Simulation summary

hexagonal WSi2 (P6222), -4.5% biaxial strain in the (0001) plane, other dimensions held by r2SCAN -> strain-induced change in total energy 111.6 meV per atom, mean in-plane normal stress in the tension-positive convention -33.86 GPa
half-Heusler YPtSb, -1% (001) biaxial strain by r²SCAN+SOC -> strain-induced change in total energy 2.900 meV per atom, mean in-plane normal stress in the tension-positive convention -1.990 GPa
tetragonal Y6AlC2Pb (P4/mmm, no. 123), -3% (001) biaxial strain by PET-OMat-S (machine-learned potential) -> strain-induced change in total energy 27.89 meV per atom, mean in-plane normal stress in the tension-positive convention -6.741 GPa
Bi3SbTe6 (R3m), -2% biaxial strain in the (0001) plane by GFN1-xTB (tight binding) -> strain-induced change in total energy 4.500 meV per atom, mean in-plane normal stress in the tension-positive convention -1.210 GPa
hexagonal AgCuAl2 (P-6m2, no. 187), +1% (10-10) biaxial strain by EAM (force field) -> strain-induced change in total energy 1.274 meV per atom, mean in-plane normal stress in the tension-positive convention 1.282 GPa
monoclinic Cd2ZnCl6 (C2/m, no. 12), +0.8% (010) biaxial strain by PET-MAD-S 1.6+D3(BJ) (machine-learned potential) -> strain-induced change in total energy 0.437 meV per atom, mean in-plane normal stress in the tension-positive convention 0.368 GPa
orthorhombic GeSi15 (Amm2, no. 38), (010) biaxial strain, ε_∥ = -2.4%, ε_⊥ = 0 by GFN1-xTB (tight binding) -> strain-induced change in total energy 17.39 meV per atom, mean in-plane normal stress in the tension-positive convention -5.565 GPa
perovskite CsCaCl3, +3% (110) biaxial strain by PET-MAD-S 1.6+D3(BJ) (machine-learned potential) -> strain-induced change in total energy 8.444 meV per atom, mean in-plane normal stress in the tension-positive convention 1.379 GPa
trigonal CoZnO2 (P3m1, no. 156), -1% (0001) biaxial strain by rigid-ion Morse (force field) (remark: not the ground state) -> strain-induced change in total energy 1.288 meV per atom, mean in-plane normal stress in the tension-positive convention -1.796 GPa
wurtzite LiCl, (0001) biaxial strain, ε_∥ = -2.4%, ε_⊥ = 0 by MACE-MPA-0 (machine-learned potential) -> strain-induced change in total energy 4.433 meV per atom, mean in-plane normal stress in the tension-positive convention -1.436 GPa
PbZnSnSe4 (I-4), -2% uniaxial strain along [001] by r2SCAN -> strain-induced change in total energy 0.945 meV per atom, tension-positive uniaxial stress -0.469 GPa
orthorhombic Hf2ZrNbO8 (Pmm2, no. 25), -2.4% (010) biaxial strain by LDA -> strain-induced change in total energy 15.09 meV per atom, mean in-plane normal stress in the tension-positive convention -9.820 GPa
GeSi2O6 (C222), -2% uniaxial strain along [001] by rigid-ion Morse (force field) -> strain-induced change in total energy 1.588 meV per atom, tension-positive uniaxial stress -1.655 GPa
orthorhombic CuGaAl (Fmmm, no. 69), +1.5% (001) biaxial strain by SevenNet-l3i5 (machine-learned potential) (remark: doubtful: it relaxed to a cell whose proportions differ from the given one's by over 8%) -> strain-induced change in total energy 2.184 meV per atom, mean in-plane normal stress in the tension-positive convention 1.463 GPa
Sr4PtO6 (R-3c), +1% uniaxial strain along [1-100] by SevenNet-0 (machine-learned potential) -> strain-induced change in total energy 0.487 meV per atom, tension-positive uniaxial stress 1.020 GPa
orthorhombic SnPbHf2O6 (Amm2, no. 38), +2% (010) biaxial strain by r2SCAN (remark: doubtful) -> strain-induced change in total energy 8.063 meV per atom
15R-ZnS, +6.75% shear, axes [11-20] and [1-100] by Stillinger-Weber (force field) -> strain-induced change in total energy 7.433 meV per atom, shear stress 2.066 GPa
Sc3GaO6 (R3), +3% biaxial strain in the (11-20) plane, other dimensions held by PET-MAD-S 1.6 (machine-learned potential) -> strain-induced change in total energy 24.76 meV per atom, mean in-plane normal stress in the tension-positive convention 11.07 GPa
hexagonal Sc2GaAlO6 (P-6m2, no. 187), (10-10) biaxial strain, ε_∥ = +1.5%, ε_⊥ = 0 by MACE-MPA-0 (machine-learned potential) -> strain-induced change in total energy 5.845 meV per atom, mean in-plane normal stress in the tension-positive convention 5.510 GPa
tetragonal Hf2Zr3CN4 (I4mm, no. 107), +2% strain along the [110] axis, no transverse cell relaxation by PET-OMat-S (machine-learned potential) -> strain-induced change in total energy 6.806 meV per atom, tension-positive uniaxial stress 8.658 GPa
orthorhombic TiB (Pnma, no. 62), (001) biaxial strain, ε_∥ = +1.6%, ε_⊥ = 0 by PET-OMAD-S (machine-learned potential) -> strain-induced change in total energy 7.989 meV per atom, mean in-plane normal stress in the tension-positive convention 7.448 GPa
trigonal In3GaSe4 (P3m1, no. 156), +2% strain along the [1-100] axis, no transverse cell relaxation by PBE+D3(BJ) -> strain-induced change in total energy 2.295 meV per atom, tension-positive uniaxial stress 1.312 GPa
hexagonal ScVPSb (P6_3mc, no. 186), +3.38% shear, axes [0001] and [11-20] by PBE -> strain-induced change in total energy 6.198 meV per atom, shear stress 3.127 GPa
trigonal Al2Cu (P-3m1, no. 164), +4.5% (11-20) biaxial strain by PET-OMat-S (machine-learned potential) -> strain-induced change in total energy 30.07 meV per atom, mean in-plane normal stress in the tension-positive convention 6.944 GPa
GeBiSbTe4, freestanding sheet, uniaxial ε = +1.5% along the shortest lattice translation by PBEsol -> strain-induced change in total energy 1.247 meV per atom, uniaxial stress (tension positive) 1.235 N/m
Mo6PbSe4S4 (P-1), +0.5% biaxial strain in the (001) plane by PBE -> strain-induced change in total energy 0.029 meV per atom, mean in-plane normal stress in the tension-positive convention 0.483 GPa
rhombohedral ScInGa2O6 (R3, no. 146), +1.5% (0001) biaxial strain by PBE -> strain-induced change in total energy 5.342 meV per atom, mean in-plane normal stress in the tension-positive convention 5.199 GPa
willemite-II Si3N4 (I-43d, no. 220), uniaxial strain ε = +1.6% along [001] by GFN1-xTB (tight binding) -> strain-induced change in total energy 1.627 meV per atom, tension-positive uniaxial stress 3.168 GPa
orthorhombic In2AlN3 (Cmc2_1, no. 36), uniaxial strain ε = -2% along [010] by PBEsol -> strain-induced change in total energy 3.485 meV per atom, tension-positive uniaxial stress -3.849 GPa
trigonal Sr3GeS (P3m1, no. 156), (0001) biaxial strain, ε_∥ = +3%, ε_⊥ = 0 by PBEsol -> strain-induced change in total energy 9.767 meV per atom, mean in-plane normal stress in the tension-positive convention 1.701 GPa
orthorhombic TiNb (Cmmm, no. 65), +2% (010) biaxial strain by PET-MAD-S 1.6 (machine-learned potential) (remark: doubtful: it relaxed to a cell whose proportions differ from the given one's by over 8%) -> strain-induced change in total energy 3.377 meV per atom, mean in-plane normal stress in the tension-positive convention 1.652 GPa
orthorhombic W5Mo2 (Fmmm, no. 69), -3% (001) biaxial strain by PET-OMat-S (machine-learned potential) -> strain-induced change in total energy 48.26 meV per atom, mean in-plane normal stress in the tension-positive convention -17.05 GPa